Ti at the grain boundary of a Σ5 (001) twist bicrystal of fcc Al, solute coverage 1.25 atoms/nm² | r2SCAN (remark: this method missed its lab check) | energy change on moving the solute from its most stable bulk Al site to the most stable segregation site (negative if bound): -0.26 eV